Calculated properties

neutral complex [Cu(C6H4O2)(H2O)2] in water, tetrahedral, doublet, ligand bound by 2 phenolic O; ligand, in any protonation state: catecholate / B3LYP-D4/C-PCM with 12 explicit outer waters (remark: a ligand is largely a radical, so the oxidation state is only formal) / mean bond length from Cu to the ligand's phenolic O: 1.940 Å / mean bond length from Cu to water: 2.000 Å / number of hydrogen bonds donated to the outer waters: 4 / number of hydrogen bonds accepted from the outer waters: 6